Computed values

HSE gives LiVWO$_{6}$ (Cm, No. 8) a calculated smallest valence-to-conduction band separation at the same k-point of 4.42 eV.